DFT results

| formula | method | band offset VBM(film) − VBM(substrate) [eV] | band offset CBM(film) − CBM(substrate) [eV] |
|---|---|---|---|
| P4/nmm LaCuOS(101) on Pnma BaCu2S2(001) | r2SCAN+rVV10 with HSE06 band edges | -0.331 | 0.494 |
| MgS(100) [Fm-3m] on Ba2ZrS4(001) [I4/mmm] | r2SCAN+rVV10 with HSE06 band edges | -0.229 | 2.24 |
| ScN(100) [Fm-3m] on GaP(110) [F-43m] | r2SCAN+rVV10 with HSE06 band edges | 0.121 | -1.17 |
| P63/mmc WSe2(0001) on Fm-3m CaO(100) | r2SCAN+rVV10 with HSE06 band edges | 0.302 | -3.59 |
| P4/nmm LaSF(001) on I4mm BaSrTi2O6(110) [perovskite (100)] | r2SCAN+rVV10 with HSE06 band edges | -0.0585 | -1.01 |
| Bi2Te2Se(0001) [R-3m] on Si(100) [Fd-3m], fit 4 | r2SCAN+rVV10 with HSE06 band edges | -0.283 | -1.10 |
| I-42d MgSiAs2(110) on R-3m RbLuSe2(10-11) | r2SCAN+rVV10 with HSE06 band edges | 0.474 | -0.424 |
| InSb(110) [F-43m] on LaInO3(100) [Pnma] | r2SCAN+rVV10 with HSE06 band edges | 2.79 | -1.34 |
| Fm-3m Cs2PbCl6(110) on Fm-3m PbSe(110) | r2SCAN+rVV10 with HSE06 band edges | -2.63 | -0.514 |
| P-1 Nb2Se9(001) on F-43m BeSe(100) | r2SCAN+rVV10 with HSE06 band edges | -0.291 | -2.14 |
| C2/c ZnSiO3(100) on P21/m HfS3(001) | r2SCAN+rVV10 with HSE06 band edges | -0.186 | 3.43 |
| SrNb2O6(011) [P2_1/c] on BaZnOS(010) [Cmcm] | r2SCAN+rVV10 with HSE06 band edges | -1.14 | -0.00931 |